First-principles data

According to r²SCAN on HSE06 geometries, an oxygen self-interstitial in corundum (Al₂O₃) (charge -1, spin 1/2, about C2 symmetry, nucleus: Al with 6 O at 1.86 to 2.03 Å, 2.48 Å from the atom with the most spin, mean of 2 alike) (remark: this charge is never the stable one) has a ²⁷Al nuclear quadrupole coupling constant (NQCC) of 5.28 MHz and a Voronoi spin population of the atom of 0.001 electrons.